Calculated properties

Crystal, Symmetry, Case, Theory, Remark, Result
CuCsF3, "P4/mbm, No. 127", "(100)-oriented surface, 6.4 Å film", LDA, -, magnetization M 0.0 μ_B/atom
GaPt6Y, "P4/mmm, No. 123", "Sn incorporated on the Ga sublattice, 1 in 4", r²SCAN, -, density of states N(E) averaged over approximately EF ± 0.4 eV 0.561 states/eV per atom
Zn6AuPt2, "C2/m, No. 12", "(100)-oriented surface, 8.1 Å film", HSE, -, theoretical band gap 0.0 eV
spinel Ti2MgO4, -, -, HSE12, -, density of states N(E) averaged over approximately EF ± 0.4 eV 0.236 states/eV per atom
Cd2MgSTe2, "Cm, No. 8", "Hg incorporated on the Cd sublattice (site 3 of 4), 1 in 12", r²SCAN, -, theoretical widest gap in the density of states around EF 1.208 eV; theoretical HOMO-LUMO gap 1.208 eV
Cd2ZnTe3, C2, "(100) surface, 20.2 Å film", HSE, -, theoretical Eg (direct) 1.959 eV
ZnCu6O8, "Fm-3m, No. 225", -, r²SCAN, -, density of states N(E) averaged over approximately EF ± 0.4 eV 0.458 states/eV per atom
Sn2NbHfS8, "P3m1, No. 156", "Br incorporated on the S sublattice (site 7 of 8), 1 in 24", HSE06+D3(BJ), "doubtful: the cells may differ in a second way, such as a distortion that only some of them made, so their differences needn't come from the stated change", substitutional energy 0.5 eV